Within RPBE at r²SCAN's lattice, F on O's site next to interstitial H in alpha-SnO in P4/nmm (charge 0, C2 but nearly C2v symmetry) is found to have an average distance between the defect H atom and 2 neighboring Sn atoms of 1.939 Å and an average distance between the defect F atom and 2 neighboring Sn atoms of 2.176 Å.